Computed values

- amorphous Ta₂O₅ film surface with an areal OH density of 4.7/nm², reaction O-H* + HfCl4 → O-HfCl3* + HCl at a full inhibitor layer of butanethiol (bound by BuSH + OH* → C4H9S* + H2O; 3.1 per nm²), 1.27 nm² cell: r2SCAN+rVV10 (remark: not checked against measurements; one patch of a glass that a learned potential made; the slab has a lower form) ΔE, separated reactants → separated products -0.70 eV
- a-In–Ga–Zn–O with cation ratio In:Ga:Zn = 3:1:1, In atom (neighbours O at 2.11, 2.12, 2.15, 2.18 and 2.24 Å; nearest metal Ga at 3.00 Å; 2.11 Å from the defect) at an O vacancy (charge +1; the missing O was bonded to 3 In; nearest metals In at 2.0 Å, In at 2.1 Å, In at 2.3 Å, In at 3.3 Å and Ga at 3.6 Å): HSE06 on r2SCAN geometries (remark: not checked against measurements; a learned potential made the glass; it may ionize in a larger cell; this method's Ga and In couplings were 30 to 70% too small in two measured radicals; the isotropic part lacks core polarization; this form is never the stable one in HSE06) isotropic hyperfine interaction with the indium-115 nucleus 1231 MHz, principal value of A(¹¹⁵In) with the smallest magnitude 1192 MHz, principal value of A(¹¹⁵In) with the second-largest magnitude 1195 MHz, principal hyperfine parameter Aii of ¹¹⁵In (largest in magnitude) 1305 MHz